Calculations on ZrTiAs2Te2 (#44) with DFT (r2SCAN) yield a shear modulus of 63.7 GPa, a Young's modulus of 152 GPa, a Poisson ratio of 0.19, a density of 6.94 g/cm³, a hydrostatic bulk modulus of 81.6 GPa and a universal anisotropy index of 0.25.
With DFT (r2SCAN), we obtain for YMg2Si2 (P4/mmm) a shear modulus of 47.9 GPa, a Young's modulus of 118 GPa, a Poisson ratio of 0.23, a density of 3.19 g/cm³, a hydrostatic bulk modulus of 73.8 GPa and a universal anisotropy index of 0.43.
Calculations on Cu12Ga3Si (#123) with DFT (r2SCAN) yield a shear modulus of 53.1 GPa, a Young's modulus of 143 GPa, a Poisson ratio of 0.34, a density of 8.64 g/cm³, a hydrostatic bulk modulus of 153 GPa and a universal anisotropy index of 1.7.
Calculations on Y3O4Cl (#63) with DFT (r2SCAN) yield a shear modulus of 31.9 GPa, a Young's modulus of 87.4 GPa, a Poisson ratio of 0.37, a density of 4.48 g/cm³, a hydrostatic bulk modulus of 111 GPa and a universal anisotropy index of 7.0.